First-principles data

- HfSn3S8 in P2, No. 3: MS-B86bl SnS2–HfS2 mixing energy (Pbcn endmembers as reference) 6.327 meV/atom
- HfSnS4 in Pnc2: WC (remark: doubtful: it includes the strain energy of another functional's geometry) SnS2–HfS2 mixing energy (Pbcn endmembers as reference) 9.761 meV/atom